Calculated properties

Task: estimate the HSE06 hybrid DFT result for Co_{Hf} in hafnon (HfSiO4) (minimum-energy configuration at every charge state) (remark: the supercell may bias an open shell's anisotropy; not checked against measurements).
Answer: transition level above the valence band top at a hydrostatic volume change of -1.5% (0/-1) 0.891 eV, transition level above the valence band top at a hydrostatic volume change of +1.5% (0/-1) 0.897 eV, transition level above the valence band top at -2% biaxial strain in the (001) plane (0/-1) 0.841 eV, transition level above the valence band top at +2% biaxial strain in the (001) plane (0/-1) 0.973 eV, transition level above the valence band top at -1% strain under uniaxial stress along [100] in the most favourable orientation (0/-1) 0.880 eV and transition level above the valence band top at +1% strain under uniaxial stress along [100] in the most favourable orientation (0/-1) 0.915 eV

Q: What does r²SCAN ΔSCF on r²SCAN+rVV10 geometries give for a C atom (in C5H7O2; bonded to O and 2 C; one of 2 alike) of reacted acetylacetone (enol) (split into C5H7O2 (on Zr) and H (on O)) on pristine (001) facet of m-ZrO2 (adsorbed at a surface density of 0.93 × 10¹⁴ per cm²) (remark: its lab check passed, but had no case like this; the surface is metastable, as it has a lower form; other products may be lower; less sure, as electrons probably drifted into a level that the hole pulls down)?
A: The core-level C 1s binding energy (from the vacuum level of the adsorbate-free surface, calibrated to one measured line) is 292.94 eV.

Q: What does PBEsol ΔSCF on HSE06 geometries give for an O atom (bonded to 2 Si at 1.63 to 1.64 Å with an angle of 132°; 2.5 Å from the defect's centre; 2.8 Å into the amorphous SiO2 from the interface) at an O vacancy (charge 0; 2.7 Å into the amorphous SiO2 from the interface) in a stack of SiO2 on Si0.5Ge0.5(001) strained to Si (remark: atoms' shifts narrowly missed their lab check; one small model of the interface; the alloy is an ordered stand-in)?
A: The core-level O 1s binding-energy shift (relative to the mean line inside the amorphous SiO2 without the defect) is -0.49 eV, the initial-state part of the O 1s shift (relative to the mean line inside the amorphous SiO2 without the defect) is -0.12 eV and the final-state (screening) part of the O 1s shift (relative to the mean line inside the amorphous SiO2 without the defect) is -0.37 eV.

Task: estimate the PBEsol on HSE06 geometries result for the Ga_{As}-Ga_{As} associate in ZB GaAs (charge 0, spin 1, about Cs symmetry, nucleus: Ga with 3 As at 2.44 to 2.45 Å and 1 Ga at 2.57 Å, 2.57 Å from the atom with the most spin, mean of 2 alike) (remark: the ground state is unsure; not a gapped ground state in this method; the isotropic part lacks core polarization).
Answer: isotropic ⁶⁹Ga hyperfine coupling a 146 MHz and axial ⁶⁹Ga hyperfine coupling b (A∥ = a + 2b) 26.0 MHz

Task: estimate the LDA on r²SCAN+rVV10 geometries result for a shorted capacitor of polar (Pca21) Hf0.5Zr0.5O2 (111) between Ru(0001) electrodes (6 cation planes thick, ordered alloy, hcp Ru strained to fit the film, abrupt single-domain model, polarization counted from cubic fluorite, with Zn in place of all the outermost cations and 1 O removed for each outermost cation at its top interface, polarized toward the top interface) (remark: the same calculation in HSE06 missed its lab check).
Answer: electron barrier (interface that the polarization points away from) 1.54 eV, electron barrier (interface that the polarization points toward) 2.24 eV, hole barrier (interface that the polarization points away from) 2.42 eV and hole barrier (interface that the polarization points toward) 1.72 eV

Task: estimate the DFT (PBEsol) result for polar orthorhombic (Pca21) Hf0.5Zr0.5O2 with Ga on 3.12% of the cation sites and P on 3.12% of the cation sites (stress-free, one quasi-random Hf15Zr15GaPO64 cell) (remark: not checked against measurements).
Answer: mean optical permittivity 5.23

Task: estimate the r2SCAN meta-GGA result for a Ga atom (bonded to 4 O; 2.66 Å from the defect) at interstitial H (charge -1; as a hydroxyl; nearest metals Zn at 2.4 Å, Ga at 2.4 Å, Ga at 2.5 Å, Ga at 2.7 Å and In at 2.9 Å) in amorphous In-Ga-Zn oxide (In:Ga:Zn = 3:2:1) (remark: not checked against measurements; a learned potential made the glass; metals trap two of the electrons, and in HSE06 such forms are almost never as stable as charge +1; includes a lasting rearrangement of the glass; without the cell's charged background, about 0.2 eV higher per unit of positive charge; with the core hole its sign may differ).
Answer: initial-state Ga 1s binding-energy shift (relative to its element's mean in the defect-free film) -0.25 eV and initial-state Ga 1s binding-energy shift (relative to the same atom without the defect) -0.01 eV

Q: What does r²SCAN+rVV10 give for a ZrSSe-on-ZrSe2 heterobilayer at a fractional upper-layer shift of 5/6 of the long unit-cell diagonal from the AbC CaB registry, ZrSSe ordered Se-Zr-S bottom to top (bottom-up stacking notation with anions in capitals, lattice-matched by strain, the AbC AbC registry lies at 1/3) (remark: not checked against measurements)?
A: The energy relative to AbC AbC stacking is 59.04 meV per unit cell, the interlayer spacing between the facing atomic planes is 3.478 Å and the electrostatic potential step (vacuum above minus below) is 87.8 mV.

Task: estimate the r²SCAN on r²SCAN+rVV10 geometries result for a C atom (bonded to 3 H and Pt, and to Ru of the surface) of intact adsorbed Pt(MeCp)Me3 on 0.25 ML O(hcp)/Ru(0001)-(2×2) (adsorbed at a surface density of 0.99 × 10¹⁴ per cm²) (remark: partly dissociated, with a bond stretched by over 18%).
Answer: adsorbate's gain of Bader electrons with the core hole (which overstates the charge transfer) 0.71

Q: What does r²SCAN on r²SCAN+rVV10 geometries give for hexagonal MoS2 (2H, P63/mmc) with 6.25% Sb occupancy of the S site (2.3×10²¹ Sb atoms/cm³) (bulk layered structure, periodically repeated neutral impurities, r2SCAN+rVV10 lattice of the pure host, spin-orbit coupling not included) (remark: not checked against measurements; its carriers are neither clearly free nor bound)?
A: The energy of the conduction valley at K relative to the band edge (undoped host) is 0.064 eV.

Task: estimate the RPBE result for the F_{i}-V_{Cu} associate in tetragonal Al2Cu (#140) (in a hole beside the vacant site) (remark: not checked against measurements).
Answer: formation energy relative to that of another arrangement of the same pair -0.10 eV, formation energy relative to that of F's most stable site (extreme Cu-rich limit, where a native defect costs no energy) 1.28 eV, formation energy relative to that of F's most stable site (extreme Al-rich limit, where a native defect costs no energy) 0.52 eV and formation energy relative to that of F's most stable site (chemical potentials midway between their two extremes) 0.90 eV

Q: What does r²SCAN+rVV10 give for the band of the rock of CH3 bonded to Si (mixed with the wag of SiH2 bonded to C and Si; 2 modes per cell) at the reacting site after the step SiH3CH3(g) → SiH2CH3* + H* (at the two atoms of one dimer (bare Si and bare Si)) on clean Si0.5Ge0.5(001)(2×1) (in-plane cell area of 2.5 nm²) (remark: the product may have lower forms)?
A: The harmonic wavenumber (intensity-weighted mean) is 873 cm-1 and the harmonic wavenumber with D in place of H is 679 cm-1.

Q: What does optB88-vdW//rev-vdW-DF2 give for the reaction HfH(NH2)(Cp)* → Hf(NH2)(Cp)* + H* on Hf/N-terminated HfN(100) (remark: this method puts whole depositions too far uphill)?
A: The reaction energy (each species adsorbed separately) is 0.54 eV.

Q: What does r2SCAN meta-GGA give for the Zn_{Ga}-Be_{i} associate in hexagonal GaN (charge +1, Cs symmetry, local vibrational mode: the 4th highest of 7, mostly of atoms other than the defect's Be, in a phonon gap) (remark: its lab check passed, but had no case like this)?
A: The harmonic wavenumber is 495 cm-1.

Task: estimate the rev-vdW-DF2 result for Ta(NMe2)5 adsorbed on clean Ta(110) (non-dissociative adsorption, θ = 0.81 nm⁻²) (remark: partly dissociated, with a bond stretched by over 18%; at best metastable, as a reacted form is lower in r2SCAN+rVV10).
Answer: shortest bond from adsorbate N to surface Ta 2.22 Å

Q: What does LC-ωPBE-D3(BJ)/SMD//B3LYP-D4 give for the reaction SiH(OSiH3)(SiH3)-SiH3 + HF2⁻ (Si-Si cleavage, aqueous, Si native oxide cluster model) (3 additional explicit water molecules, 1 M etchant, associative mechanism) (remark: this method missed its lab check; no saddle was found, so a constrained structure stands in for it; in ωB97M-V/SMD it lies below a neighboring minimum, so is no barrier from that side)?
A: The Gibbs energy of the first transition state relative to the separated reactants (Si-F forms, 25 °C) is 39.6 kJ/mol.